{"compound": "Hf5Si3N", "space_group": "P63/mcm", "method": "DFT (PBEsol)", "density [g/cm³]": 11.50, "energy above competing phases [meV/atom]": -21, "states at Fermi level [per eV per atom]": 0.31}
{"compound": "LiBaSrOsO6", "space_group": "F-43m", "method": "r2SCAN meta-GGA", "volume [Å³/atom]": 13}
{"compound": "CsTh2Te2S (0001)", "space_group": "P-3m1, #164", "method": "r2SCAN meta-GGA", "work function [eV]": 1.7}
{"compound": "Cu3TaO4", "space_group": "C2/c", "system": "(100) surface", "method": "r2SCAN+U+rVV10", "surface energy [J/m2]": 0.7}
{"compound": "Cs2Mg25H52 (0 0 1)", "space_group": "C2/m, #12", "method": "r2SCAN+rVV10", "semilocal ionisation energy [eV]": 2.64, "semilocal electron affinity [eV]": -0.69}
{"compound": "Ti5ON3", "space_group": "R3m, #160", "method": "r2SCAN meta-GGA", "shear modulus [GPa]": 106, "Young's modulus [GPa]": 276}
{"compound": "Zr6Pd2Ag", "space_group": "I4/mmm, #139", "method": "r2SCAN meta-GGA", "net moment [μB/atom]": 0.0}
{"compound": "monazite-type bismuth arsenate", "method": "r2SCAN meta-GGA", "density [g/cm³]": 7.14, "energy above competing phases [meV/atom]": -135, "cohesive energy [eV/atom]": 4.18, "experiment": "density = 7.14 g/cm³ (monoclinic, 298 K)"}
{"compound": "Ti16Ru15Te", "space_group": "Fm-3m", "system": "(331) surface", "method": "r2SCAN meta-GGA", "surface energy [J/m2]": 2.5}
{"compound": "HfTi2Mo3C6", "space_group": "P63/mcm, #193", "system": "isolated Cu solute atom", "method": "r2SCAN meta-GGA", "heat of solution of Cu [eV]": 3.31, "heat of solution of Cu at saturation [eV]": 3.31, "change of volume by one atom of Cu [Å³]": -4.5, "excess of the heat at saturation over that from the element [eV]": 0.00}
{"compound": "Nd2SmPa3O12", "space_group": "Imma, #74", "method": "r2SCAN meta-GGA", "volume [Å³/atom]": 14}
{"compound": "Ge2MoO6", "space_group": "P21/c, #14", "method": "r2SCAN+U", "remark": "the magnetic order is undecided", "largest atomic moment [μB]": 1.13, "magnetisation [T]": 0.26, "lead of parallel spins over the best other order [meV per magnetic atom]": 0.0}
{"compound": "KHC2O", "space_group": "P1", "method": "r2SCAN+rVV10", "density [g/cm³]": 2.20, "energy above competing phases [meV/atom]": 43, "cohesive energy [eV/atom]": 5.15}
{"compound": "PrNiRhAs2", "space_group": "P4/nmm, #129", "method": "r2SCAN meta-GGA", "bulk modulus [GPa]": 137}
{"compound": "ordered In0.75Al0.25N", "space_group": "I-42m, #121", "method": "r2SCAN+rVV10", "shear modulus [GPa]": 69, "Young's modulus [GPa]": 181}
{"compound": "RbHf2Zr2N5", "space_group": "R3m, #160", "method": "r2SCAN meta-GGA", "energy of formation [eV/atom]": -1.7}